Compound; Space group; Theory; Heat of formation [eV per atom]
Ti2AsSe; P-6m2, #187; PBEsol; -1.1
SrIn8; I4/mmm, #139; r2SCAN; -0.2
CsNaCdSe2; I-4m2; r2SCAN+rVV10; -1.2
K3Au2Tl3; P-62m, #189; r2SCAN+rVV10; -0.1
KSr2Cu2Br2; P-6m2, #187; r2SCAN; -1.1
Sr2ScTaO6; I4/m, #87; HSE06; -3.3
RbCuZnI6; P2, #3; r2SCAN+rVV10; -0.6
KLi2Cu3As2; R-3m; r2SCAN+rVV10; -0.4
KInCl4; Cmcm, #63; r2SCAN; -1.7
Cd2ZnBr6; Cm, #8; r2SCAN+rVV10; -1.0
Hf2Ta5Ga; P4/mmm, #123; r2SCAN; -0.1
CaGaN; P4/nmm; r2SCAN+rVV10; -0.9